Computed values

* fully H-covered Si(110) surface (one terminal H per first-layer Si), band of the Si-H stretch of SiH bonded to three Si (one mode per cell) at the reacting site before the step Si-H* + HfCl4 → Si-HfCl3* + HCl, supercell cross-section 1.3 nm²: GGA-PBEsol harmonic wavenumber 2085 cm-1